CdBe4Te5 in Pmn21 | r2SCAN+rVV10 | energy of formation -0.44 eV/atom
monoclinic Ba2HgTeO6 in No. 12 | a fit to the RPA's screening (on r2SCAN's bands) | inverse range of the screening 1.38 Å⁻¹
Mn11Pt29 in R-3m, (0001) surface | DFT (r2SCAN) | surface energy 1.06 J/m2
tetragonal CsMgAs in No. 129 | r2SCAN+rVV10 | volume 30.2 Å³/atom
hexagonal LaPt in No. 194 | DFT (r2SCAN) | volume 26.6 Å³/atom
monoclinic CrTeO6 in No. 4 | r2SCAN+rVV10 | density 4.42 g/cm³ | energy above competing phases 57 meV/atom | cohesive energy 4.21 eV/atom
rhombohedral Sn3Se4 in No. 166 | r2SCAN+rVV10 | bulk modulus 39 GPa
hexagonal TaPd3 in No. 194 | DFT (LDA) | bulk modulus 255 GPa
NiAlO2 in R-3m, (11-20) surface, no spin | DFT (LDA) | work function 4.35 eV
KLiC2 in Pmmn | hybrid DFT (HSE06) | computed least direct gap 5.36 eV
monoclinic GeSi17C18 in No. 6 | HSE06+D3 | volume 10.1 Å³/atom
monoclinic Co2O3 in No. 12 | r2SCAN+U+rVV10 | energy of formation -0.92 eV/atom
tetragonal ordered Ba0.5Sr0.5Be2N2 in No. 140 | hybrid DFT (HSE06) | computed band gap 2.16 eV
AcCoC2 in Amm2, (100) surface | RPBE | adsorption energy of C by RPBE 2.57 eV | adsorption energy of CH3 by RPBE 0.19 eV | adsorption energy of C less that of CH3 by RPBE 2.38 eV
monoclinic Y7Ni8TiOF39 in No. 3 | r2SCAN+U | bulk modulus 99 GPa
rhombohedral Pt2Hf7N6 in No. 166 | DFT (r2SCAN) | energy of formation -1.64 eV/atom
ramsdellite TiO2 | DFT (r2SCAN) | density 3.90 g/cm³ | energy above competing phases 57 meV/atom | cohesive energy 6.72 eV/atom; vs experiment: density 3.87 g/cm³ (TiO2-R (ramsdellite)); TiO2 (rutile, P42/mnm): cohesive energy 6.5805 eV per atom (0 K)
tetragonal WO(CO4) in No. 85, ISPIN = 1 | r2SCAN+U+rVV10 | density 6.67 g/cm³
η-TiNi3 in P63/mmc, (20-21) surface, no spin | r2SCAN+rVV10 | surface energy 3.04 J/m2
rhombohedral Mn3In3TiSbO12 in No. 146 | r2SCAN+U | shear modulus 71 GPa | Young's modulus 186 GPa
tetragonal AgBSe2 in No. 122 | r2SCAN+rVV10 | volume 18.8 Å³/atom
trigonal PbSnNb2S4 in No. 156 | r2SCAN+rVV10 | net moment 0.00 μB/atom
monoclinic Na2ZnSnO4 in No. 7 | DFT (r2SCAN) | bulk modulus 69 GPa
BiTaO4 in Pnna, (010) surface | DFT (r2SCAN) | semilocal ionisation energy 5.24 eV | semilocal electron affinity 1.70 eV